Computed values

With GW (G0W0@PBEsol), we obtain for SiGe (P3m1) (at 3 GPa) a computed bandgap of 0.79 eV. In the lab, Si0.5Ge0.5 (alloy, amorphous) shows an optical gap of 1.43 eV (film, hydrogenated a-Si,Ge:H, about 50 at.% Ge, magnetron sputtered, Tauc plot).
With DFT-LDA, we obtain for HfSn3Se8 (P-3m1) (-1.2% biaxial strain in the (0001) plane) (remark: doubtful: the gap is so narrow that the bands may be crossed or inverted) a computed bandgap of 0.06 eV.
With DFT-LDA, we obtain for Al2Co (P4/mmm) a computed bandgap of 0.00 eV.
Calculations on SnAlS2F (P4/mmm) with DFT (r2SCAN) yield a computed bandgap of 0.00 eV.
With DFT (r2SCAN), we obtain for ordered CoGe0.25Si0.75 (P21) (+3.6% uniaxial strain along [010]) a computed bandgap of 0.00 eV.
Calculations on 1T-SnSe2 with GW (G0W0@PBE) yield a computed bandgap of 0.85 eV. Experimentally, it has a band gap of 1.02 eV.
With GW (G0W0@PBE), we obtain for CuPt-type In0.5Ga0.5P a computed bandgap of 1.21 eV. When it is measured, the band gap is 1.8 eV (spontaneously ordered sample, approximate value).
Calculations on GeSi3O8 (Cmmm) (+3% biaxial strain in the (001) plane) with HSE06@PBE yield a computed bandgap of 5.58 eV.
With DFT (PBE), we obtain for ordered Sn0.125Si0.375Ge0.5 (P3m1) (+2.4% biaxial strain in the (0001) plane) a computed bandgap of 0.00 eV.
With DFT (PBEsol), we obtain for AuCu6 (R-3m) a computed bandgap of 0.00 eV.
With DFT (PBE), we obtain for AuIn2Sb2 (P-3m1) (at 1 GPa) a computed bandgap of 0.00 eV.
Calculations on ZnWO4 (P2/c) (+1% biaxial strain in the (100) plane) with PBE0@PBE yield a computed bandgap of 5.33 eV.
Calculations on Ca3CrReSe7 (I4mm) with DFT (PBEsol) yield a computed bandgap of 0.00 eV.
With rev-vdW-DF2, we obtain for In2Ga2As3Sb (R3m) (-0.75% uniaxial strain along [0001]) a computed bandgap of 0.00 eV.
With r2SCAN+rVV10, we obtain for Pd5CdSe (P4/mmm) a computed bandgap of 0.00 eV.
With HSE06@PBE, we obtain for SnGe2N4 (Imma) (+2% biaxial strain in the (001) plane) a computed bandgap of 1.52 eV.
Calculations on Nb4AlN5 (R-3m) with AM05 yield a computed bandgap of 0.00 eV.
Calculations on GaAlBN3 (P3m1) with AM05 yield a computed bandgap of 2.78 eV.
Calculations on cubic SrTiO3 (Pm-3m) with revTPSS yield a computed bandgap of 1.92 eV. Measurements on it find a band gap of 3.2 eV (cubic perovskite).
Calculations on Pb2TiRuO6 (I4/m) with hybrid DFT (HSE06) yield a computed bandgap of 0.00 eV.
Calculations on Ga4N (P-43m) with DFT (PBE) yield a computed bandgap of 0.00 eV.
Calculations on berndtite (SnS2) (P-3m1) with r2SCAN+D3(BJ) yield a computed bandgap of 1.53 eV. Experimentally, it has a band gap of 2.3 eV (hexagonal).
Calculations on Sr2HfSi2O8 (P4bm) with HSEsol yield a computed bandgap of 5.18 eV.
With GW (G0W0@PBE), we obtain for GeSi5C6 (P3m1) a computed bandgap of 2.54 eV.